Calculated properties

[r2SCAN] RuRh3Pt4 (C2/m): mean Ru Bader volume = 13.4 Å3, mean Rh Bader volume = 13.8 Å3, mean Pt Bader volume = 15.3 Å3
[r2SCAN] NaPt3B (No. 191): mean Na Bader volume = 8.1 Å3, mean Pt Bader volume = 20.0 Å3, mean B Bader volume = 5.8 Å3
[r2SCAN] Zr2Cr2Ge2C (No. 12): mean Zr Bader volume = 14.2 Å3, mean Cr Bader volume = 11.6 Å3, mean Ge Bader volume = 20.8 Å3, mean C Bader volume = 13.4 Å3
[r2SCAN] BaRhIn4 (Pmma): mean Ba Bader volume = 28.2 Å3, mean Rh Bader volume = 22.4 Å3, mean In Bader volume = 25.8 Å3
[r2SCAN] Ba3P3O10Br (P212121): mean Ba Bader volume = 24.8 Å3, mean P Bader volume = 2.8 Å3, mean O Bader volume = 16.1 Å3, mean Br Bader volume = 39.1 Å3
[r2SCAN] Cu3Au2Be2 (C2/m): mean Cu Bader volume = 12.4 Å3, mean Au Bader volume = 21.6 Å3, mean Be Bader volume = 2.5 Å3
[r2SCAN] Ra2PtScO6 (No. 225): mean Ra Bader volume = 23.5 Å3, mean Pt Bader volume = 11.7 Å3, mean Sc Bader volume = 8.4 Å3, mean O Bader volume = 12.3 Å3
[r2SCAN] Ca2Ir4GaSi3 (No. 115): mean Ca Bader volume = 12.5 Å3, mean Ir Bader volume = 24.4 Å3, mean Ga Bader volume = 12.8 Å3, mean Si Bader volume = 11.4 Å3
[r2SCAN] La2Pd9Ag (No. 123): mean La Bader volume = 17.9 Å3, mean Pd Bader volume = 17.7 Å3, mean Ag Bader volume = 15.6 Å3
[r2SCAN+U] Sr3Mn2TaO9 (P-3m1): mean Sr Bader volume = 15.5 Å3, mean Mn Bader volume = 7.0 Å3, mean Ta Bader volume = 8.7 Å3, mean O Bader volume = 12.3 Å3
[r2SCAN+rVV10] K2ReOCl5 (Pnma): mean K Bader volume = 20.5 Å3, mean Re Bader volume = 12.5 Å3, mean O Bader volume = 16.7 Å3, mean Cl Bader volume = 28.8 Å3
[r2SCAN+rVV10] C36H20F8N4O8 (No. 2): mean C Bader volume = 9.1 Å3, mean H Bader volume = 4.8 Å3, mean O Bader volume = 17.7 Å3, mean N Bader volume = 13.9 Å3, mean F Bader volume = 14.8 Å3
[r2SCAN+U] KCu4(PO4)3 (No. 2): mean K Bader volume = 19.3 Å3, mean Cu Bader volume = 10.3 Å3, mean P Bader volume = 2.7 Å3, mean O Bader volume = 14.1 Å3
[r2SCAN] Ba5CaMg4 (No. 123): mean Ba Bader volume = 38.3 Å3, mean Ca Bader volume = 60.6 Å3, mean Mg Bader volume = 48.4 Å3
[r2SCAN+rVV10] GaZr4Se8 (No. 166): mean Ga Bader volume = 17.5 Å3, mean Zr Bader volume = 13.6 Å3, mean Se Bader volume = 32.6 Å3
[r2SCAN+rVV10] LiCa2PaS5 (No. 36): mean Li Bader volume = 3.5 Å3, mean Ca Bader volume = 14.2 Å3, mean Pa Bader volume = 18.9 Å3, mean S Bader volume = 34.1 Å3
[r2SCAN] CaFe2In3 (Cmcm): mean Ca Bader volume = 16.5 Å3, mean Fe Bader volume = 17.7 Å3, mean In Bader volume = 26.2 Å3
[r2SCAN+rVV10] Ba2ErNpS6 (No. 14): mean Ba Bader volume = 27.1 Å3, mean Er Bader volume = 14.5 Å3, mean Np Bader volume = 17.7 Å3, mean S Bader volume = 30.3 Å3
[r2SCAN+rVV10] LaZn2Sb2 (No. 164): mean La Bader volume = 24.4 Å3, mean Zn Bader volume = 18.1 Å3, mean Sb Bader volume = 34.8 Å3
[r2SCAN+rVV10] Y6SbAs3Se2 (C2/m): mean Y Bader volume = 15.9 Å3, mean Sb Bader volume = 39.0 Å3, mean As Bader volume = 33.4 Å3, mean Se Bader volume = 33.0 Å3
[r2SCAN+U] Ni3O2(BO3) (Pbam): mean Ni Bader volume = 8.2 Å3, mean B Bader volume = 1.5 Å3, mean O Bader volume = 11.2 Å3
[r2SCAN+rVV10] BaSr2ThSe7 (No. 44): mean Ba Bader volume = 24.7 Å3, mean Sr Bader volume = 20.8 Å3, mean Th Bader volume = 20.7 Å3, mean Se Bader volume = 34.5 Å3
[r2SCAN] Cu15Ga4Si (No. 123): mean Cu Bader volume = 11.8 Å3, mean Ga Bader volume = 12.8 Å3, mean Si Bader volume = 13.3 Å3
[r2SCAN] FeAgAl2 (No. 123): mean Fe Bader volume = 19.7 Å3, mean Ag Bader volume = 20.5 Å3, mean Al Bader volume = 7.9 Å3
[r2SCAN+rVV10] InAlSe2 (No. 8): mean In Bader volume = 27.5 Å3, mean Al Bader volume = 6.3 Å3, mean Se Bader volume = 36.1 Å3
[r2SCAN+rVV10] C14H11CdClN4S (No. 2): mean Cd Bader volume = 15.7 Å3, mean C Bader volume = 10.3 Å3, mean N Bader volume = 14.7 Å3, mean H Bader volume = 6.4 Å3, mean S Bader volume = 29.5 Å3, mean Cl Bader volume = 32.3 Å3
[r2SCAN+rVV10] Y5Te5Se2 (No. 12): mean Y Bader volume = 16.4 Å3, mean Te Bader volume = 41.1 Å3, mean Se Bader volume = 35.6 Å3
[r2SCAN] ZrTiAs2 (No. 187): mean Zr Bader volume = 14.4 Å3, mean Ti Bader volume = 10.5 Å3, mean As Bader volume = 25.3 Å3
[r2SCAN] NaAmNb4O12 (I4/mmm): mean Na Bader volume = 8.4 Å3, mean Am Bader volume = 16.7 Å3, mean Nb Bader volume = 9.0 Å3, mean O Bader volume = 14.6 Å3
[r2SCAN+rVV10] Sr2AuP (P21/m): mean Sr Bader volume = 19.6 Å3, mean Au Bader volume = 35.0 Å3, mean P Bader volume = 35.7 Å3
[r2SCAN] Ca8Ir2Au (No. 8): mean Ca Bader volume = 18.9 Å3, mean Ir Bader volume = 59.1 Å3, mean Au Bader volume = 55.2 Å3
[r2SCAN] ZrFe4In (No. 216): mean Zr Bader volume = 14.3 Å3, mean Fe Bader volume = 14.0 Å3, mean In Bader volume = 18.5 Å3